Cs2LiCuTeSe (P4/nmm) / r²SCAN+rVV10 / surface energy weighted by Wulff facet area fractions: 0.26 J/m2 / fraction of the Wulff shape covered by the predominant {hkl} family: 40 % / equilibrium crystal shape (ECS) flatness: 1.69 / crystal elongation from the Wulff construction: 1 / Wadell sphericity of the Wulff polyhedron: 0.88 / formation energy of a 5 nm nanoparticle: -0.940 eV/atom
KSr7V4O16TeBr (P1) / r2SCAN / bulk modulus B: 38 GPa
Cs3SeS4 (P-1) / r²SCAN+rVV10 / density ρ: 3.40 g cm⁻³ / energy relative to the most stable decomposition products: 94 meV/atom / atomization energy per atom: 3.04 eV/atom
Rb2Li2HfTe4 (C222), (010) surface plane / r²SCAN+rVV10 (remark: may be polar) / specific surface energy: 0.72 J/m2
CaAgReO5 (P4/nmm) / r2SCAN / shear modulus μ: 10 GPa / Young modulus: 27 GPa
Ba3SbBO3 (P6_3/mmc), H in an interstitial position / r²SCAN, against HSE06's band edges / donor ionisation energy (EC − ED): 1.33 eV / acceptor ionization energy ΔEA from the valence band edge: 1.05 eV / ionisation energy of the defect's deepest level with respect to the closer band edge: 1.05 eV / H⁺ interstitial formation energy at the valence band edge: 0.42 eV
K2Mo6Se3S3 (P-6) / r²SCAN+rVV10 / density ρ: 5.40 g cm⁻³ / energy relative to the most stable decomposition products: 2 meV/atom / atomization energy per atom: 4.82 eV/atom / density of states at the Fermi energy: 0.01 per eV per atom
Ni4Zn5As4 (P-43m), (221) surface plane, nonmagnetic calculation / r2SCAN / specific surface energy: 0.67 J/m2
Li8PbCd4Sn3Te16 (P-4m2), Ag in an interstitial position / r²SCAN+rVV10 (remark: may include the filling of a band) / Ag–host binding energy for a single guest atom: -0.30 eV
V6TcRh (I4/mmm), (112) surface plane / r2SCAN / specific surface energy: 3.15 J/m2
LaNiSi (I41md) / r2SCAN / average volume per atom: 20.4 A^3/atom
Li2FeAlO4 (I-4) / r²SCAN+U / average volume per atom: 10.6 A^3/atom